Simulation summary

formula; space group; system; method; remark; result; lab value
ordered CdTe0.75Se0.25; P-43m; Bi on the Te site, 8.33% Bi; DFT-PBE; -; "lattice constant a 6.503 Å; mean distance from the doped site to its 4 nearest neighbours 2.867 Å; change in volume per atom 0.448 %"; -
Sc2TiSiO7 (010); Cm; 8.8 Å film; DFT-PBEsol; -; ionization potential 6.27 eV; -
Ga2AlSbAs2; Imm2; (100) surface, 4.1 Å film; PET-OMat-S (machine-learned potential); -; surface energy 0.45 J/m2; -
ordered InBr0.5I0.5; Amm2; -; DFT (LDA); -; "hole mass (harmonic mean over directions) 0.200 m_e; shear modulus (Hill average) 11.09 GPa; Young's modulus (Hill average) 29.02 GPa; Poisson's ratio (Hill average) 0.308; longitudinal speed of sound in a polycrystal 2.635 km/s"; -
scandium sesquioxide (0001); R-3c; 7.2 Å film; DFT-PBEsol; -; electron affinity 3.59 eV; -
BaSnF4; P4/nmm; -; PBE+D3(BJ); doubtful; "lattice constant c 10.87 Å; mean spacing of the layers 10.87 Å"; c = 11.336 Å (tetragonal, powder, prepared by dry reaction at high temperature, X-ray diffraction)
NbWSi4; -; (100) surface slab, about 8 Å thick ({001} on the underlying tetragonal axes), with Ge for the outermost Si; DFT-PBEsol; -; "mean distance to the nearest neighbour 2.609 Å; height between the outermost atoms 6.744 Å; distance from a replaced site to the nearest atom of the rest of the film 2.641 Å"; -
Hf3ZrC3N; R3m; -; DFT-PBEsol; -; "lattice constant a 3.253 Å; lattice constant c 31.80 Å"; -
MnFe3 (010); Cmmm; 3.9 Å film; DFT-PBEsol; doubtful; surface energy 2.79 J/m2; -
In; I4/mmm; (001) surface, 13.9 Å film; MACE-MPA-0 (machine-learned potential); doubtful; surface energy 0.36 J/m2; In (I4/mmm): mean surface energy = 0.674 J/m² (high temperature, near melting point)
gallium sesquitelluride (11-20); R-3m; 8.1 Å film; RPBE; -; electron affinity 3.99 eV; -
SrZnNF; P4/nmm; -; PET-MAD-S 1.6 (machine-learned potential); -; formation energy -1.79 eV/atom; -